Calculated properties

| formula | space group | system | method | remark | result |
|---|---|---|---|---|---|
| NiO6Pb2Pt | R3 | - | LDA | not the ground state | density of states N(E) averaged over approximately EF ± 0.4 eV 0.444 states/eV per atom; spin polarization near the Fermi level -27.00 %; highest spin moment of any atom 1.248 μ_B |
| Al2Ir3Ta | P4/mmm | In-for-Al substitution (InAl), 1/8 substitution | GGA-PBEsol | - | density of states N(E) averaged over approximately EF ± 0.4 eV 0.313 states/eV per atom |
| B4P3Sb | Amm2 | neutral vacant P site (VP) (site 1 of 2), 64-atom simulation cell | B3LYP | - | M_tot per cell 1 μ_B; highest spin moment of any atom 0.206 μ_B |
| LiNi2Cu9 | P-3m1 | - | WC | - | average volume per atom 11 Å³ per atom |